Computed values

Task: estimate the r2SCAN result for an O atom (bonded to 3 In and 1 Zn; 2.69 Å from the defect) at interstitial H (charge -1; as a hydroxyl; nearest metals In at 2.6 Å, In at 3.0 Å, In at 3.0 Å, In at 3.3 Å and In at 3.3 Å) in amorphous InZnO_x (In/Zn = 5/1) (remark: not checked against measurements; a learned potential made the glass; the structure isn't a minimum in HSE06; it may ionize in a larger cell; metals trap two of the electrons, and in HSE06 such forms are almost never as stable as charge +1; includes a lasting rearrangement of the glass; without the cell's charged background, about 0.2 eV higher per unit of positive charge; with the core hole its sign may differ).
Answer: initial-state O 1s binding-energy shift (relative to its element's mean in the defect-free film) 0.08 eV and initial-state O 1s binding-energy shift (relative to the same atom without the defect) 0.20 eV

Task: estimate the harmonic transition-state theory on rev-vdW-DF2 result for the reaction AlH2* + CuI* → AlH2I* + Cu* on Cu(111) (remark: this method missed its lab check on barriers).
Answer: log10 of the forward rate constant in s⁻¹ (200 °C, per site at unit coverages) 11.4, log10 of the forward rate constant in s⁻¹ (300 °C, per site at unit coverages) 11.6, log10 of the forward rate constant in s⁻¹ (400 °C, per site at unit coverages) 11.7 and log10 of the backward rate constant in s⁻¹ (300 °C, per site at unit coverages) 11.7

Task: estimate the r2SCAN result for a Zn atom (bonded to 4 O; 2.88 Å from the defect) at an O vacancy holding one H (charge -1; as H on metal; the missing O was bonded to 3 In and 1 Zn; nearest metals In at 1.6 Å, In at 2.0 Å, Zn at 2.1 Å, In at 2.7 Å and In at 3.4 Å) in amorphous In-Ga-Zn oxide (In:Ga:Zn = 5:1:3) (remark: not checked against measurements; a learned potential made the glass; it may ionize in a larger cell; metals trap two of the electrons, and in HSE06 such forms are almost never as stable as charge +1; without the cell's charged background, about 0.2 eV higher per unit of positive charge; with the core hole its sign may differ).
Answer: initial-state Zn 1s binding-energy shift (relative to its element's mean in the defect-free film) -0.17 eV and initial-state Zn 1s binding-energy shift (relative to the same atom without the defect) -0.03 eV

Q: What does LDA + Kubo-Greenwood on PBEsol geometries give for a random distribution of Co on the Si sublattice of Co₂Si (space group Pnma, orthorhombic) (12.0 per 100 lattice sites, i.e. 36% of the Si sublattice, ferromagnetic initialization, static lattice, directionally averaged) (remark: may be somewhat high, as the method gives the perfect crystal a resistivity too; unreliable and perhaps mostly an artifact, as the method gives even the perfect crystal a sizable resistivity; the host has few or slow carriers, so it may be off severalfold; functionals differ widely on it; any ferromagnetism of this host is weak, and may not be real)?
A: The residual resistivity of one spin channel alone (spin parallel to the starting moments) is 130 μΩ cm and the residual resistivity of one spin channel alone (spin antiparallel to the starting moments) is 330 μΩ cm.

Task: estimate the HSE06 ΔSCF on r²SCAN geometries result for Al on Hf's site next to Ga on Hf's site in HfZrO4 (space group Pc) (polar orthorhombic phase, Hf and Zr in alternate (001) planes, charge -2, atom: Ga with 6 O at 1.94 to 2.28 Å, part of the defect) (remark: such values missed their lab check, which had only other elements).
Answer: core-level Ga 2p binding-energy shift (relative to Ga on Hf's site at charge -1) -0.19 eV

Task: estimate the r²SCAN-D4/SMD//B3LYP-D4 result for the aqueous oxidation of the Si-Ge bond of SiH(GeH3)2-GeH3 (a cluster model of SiGe) by peracetic acid with HF (3 further explicit waters, etchant at 1 mol/L, its parts already together, one-step oxidation) (remark: this method missed its lab check; the change with temperature is unreliable; ωB97M-V's barriers for Ge and SiGe are far above those from measured etch rates).
Answer: log10 of the Eyring rate per bond in s⁻¹ (80 °C, 1 mol/L of preassociated etchant) -0.3

Q: What does PBEsol on HSE06 geometries give for a substitutional In impurity at the Ga site adjacent to a substitutional Ca impurity at the Ga site (InGa–CaGa) in hexagonal GaN (charge 0, spin 1/2, about C1 symmetry, nucleus: Ga with 4 N at 1.93 to 1.95 Å, 4.66 Å from the atom with the most spin) (remark: the isotropic part lacks core polarization)?
A: The isotropic ⁶⁹Ga hyperfine coupling a is -11.8 MHz and the axial ⁶⁹Ga hyperfine coupling b (A∥ = a + 2b) is 2.69 MHz.

Q: What does rev-vdW-DF2 on r²SCAN+rVV10 geometries give for the reaction Si-O + CH3OH → Si-OCH3 + H-O of one molecule with one Si-O bond in P-doped silica glass (PSG, atomic P/Si = 1/8, Si₃₂P₄O₇₄ supercell) (single site chosen for low TS energy, bond length: 1.63 Å, attacked Si coordination: 4 O, leaving O coordination: 1 P + 1 Si, bond angle at that O: 155°) (remark: not checked against measurements; the glass is a bond-switching model)?
A: The energy of the molecule beside the bond before it reacts (relative to the free gas and the empty glass) is -0.38 eV.